Computed values

Sn4Se3SC4N4F4 (Pm), under biaxial strain of +1.5% in the (001) plane; hybrid DFT (HSE06); theoretical lowest direct bandgap 3.592 eV
Co4PtNi3 (C2/m), -2.25% biaxial strain in the (100) plane; DFT (PBEsol); a-axis lattice constant 17.07 Å; b-axis length 2.480 Å; cell length c 4.207 Å; crystallographic density D_x 11.68 g/cm^3; average distance from each atom to its closest neighbor 2.424 Å; minimum first-shell coordination distance d_min of Pt 2.442 Å
ThRhAs (F-43m); TASK; directionally averaged hole effective mass (harmonic mean) 0.211 mₑ
GaVO4 (gallium vanadate) (Cmcm), -1.5% [100] uniaxial strain; PET-OMat-S+D3(BJ) (machine-learned potential); volume 11.8 Å^3/atom
MnAu2Sn (Fm-3m), +0.75% [111] uniaxial strain; DFT (PBEsol); magnetization M 1.04 μ_B/atom
ordered MoS0.5Te1.5 (P3m1), P3m1 atomic arrangement with 22% mixed pairs; DFT-LDA; volume 22.1 Å^3/atom
Mn2CoSn3 (Cmmm); DFT (r2SCAN) (remark: doubtful); volume 19.3 Å^3/atom
TaPt2 (Immm); AM05 (remark: doubtful: it includes the strain energy of another functional's geometry); ΔH_f -0.76 eV/atom